Simulation summary

Within ωB97X-D3(BJ), the gas-phase oxidative addition Mo(CH2CHCHCH2)2 + Si2H6 → Mo(CH2CHCHCH2)2(SiH3)2 is found to have a Hirshfeld partial charge on the Mo atom of the first reactant of 0.45 e, a d(Si–Si) of the reacting bond in the second reactant of 2.33 angstrom, a Si–Si Mayer BO (reacting bond of reactant 2) of 0.95 and a Hirshfeld charge of the reacting Si atom in the second reactant of 0.2 e.
the gas-phase oxidative addition MoCp(CO)(NO) + HBr → MoHCpBr(CO)(NO) was studied in ωB97X-V, where its Hirshfeld partial charge on the Mo atom of the first reactant equals 0.43 e.